Calculated properties

Task: estimate the DFT (r2SCAN) result for a Ga atom (bonded to 4 O; 3.52 Å from the defect) at interstitial H (charge -1; as H on metal; nearest metals Zn at 1.7 Å, In at 2.0 Å, Ga at 2.4 Å, Zn at 3.0 Å and Ga at 3.1 Å) in amorphous phase of InGaZnO4 (3 K/ps quench) (remark: not checked against measurements; a learned potential made the glass; usually not the lowest form at this charge; without the cell's charged background, about 0.2 eV higher per unit of positive charge; with the core hole its sign may differ).
Answer: Ga 1s BE shift (initial state only) vs. mean Ga BE of the defect-free film -0.15 eV and change in the atom's initial-state Ga 1s binding energy on introducing the defect -0.19 eV